{"compound": "VAl2", "space_group": "P6/mmm", "method": "WC", "mean density of states in a window of roughly ±0.2 eV centred on E_F [states/eV per atom]": 0.926, "average band velocity magnitude at E_F [10⁵ m/s]": 2.411}
{"compound": "Nb2RuCu", "space_group": "I4/mmm", "method": "DFT-r2SCAN", "mean density of states in a window of roughly ±0.2 eV centred on E_F [states/eV per atom]": 0.720, "average band velocity magnitude at E_F [10⁵ m/s]": 4.621, "VRH shear modulus G [GPa]": 45.88, "Young's modulus (Voigt–Reuss–Hill average) [GPa]": 128.3, "c11 [GPa]": 224.5, "c12 [GPa]": 214.0}
{"compound": "HfZr2C3", "space_group": "P-3m1", "system": "in the HfTa2C3 lattice", "method": "DFT-PBE", "mean density of states in a window of roughly ±0.2 eV centred on E_F [states/eV per atom]": 0.136}
{"compound": "Ga2Ge", "space_group": "I4/mcm", "method": "DFT-PBE", "mean density of states in a window of roughly ±0.2 eV centred on E_F [states/eV per atom]": 0.385}
{"compound": "TiTaCu2", "space_group": "Fm-3m", "system": "in the TiTaMo2 lattice", "method": "r2SCAN+SOC", "mean density of states in a window of roughly ±0.2 eV centred on E_F [states/eV per atom]": 1.247, "average band velocity magnitude at E_F [10⁵ m/s]": 1.900}
{"compound": "TiMoC", "space_group": "I41md", "method": "DFT-PBEsol", "mean density of states in a window of roughly ±0.2 eV centred on E_F [states/eV per atom]": 0.679, "VRH shear modulus G [GPa]": 83.38, "Young's modulus (Voigt–Reuss–Hill average) [GPa]": 220.9, "c11 [GPa]": 459.9, "c12 [GPa]": 141.8, "c13 [GPa]": 112.3}
{"compound": "Ta3Ni", "space_group": "Pm-3m", "system": "in the Mo3Ni lattice", "method": "DFT (LDA)", "mean density of states in a window of roughly ±0.2 eV centred on E_F [states/eV per atom]": 1.072, "average band velocity magnitude at E_F [10⁵ m/s]": 4.163, "maximum site-projected spin moment [μ_B]": 0.000}
{"compound": "Ge3C", "space_group": "P-4m2", "method": "DFT-PBE", "mean density of states in a window of roughly ±0.2 eV centred on E_F [states/eV per atom]": 0.116, "VRH shear modulus G [GPa]": 62.15, "Young's modulus (Voigt–Reuss–Hill average) [GPa]": 152.3, "c11 [GPa]": 166.6, "c12 [GPa]": 50.00, "c13 [GPa]": 57.22}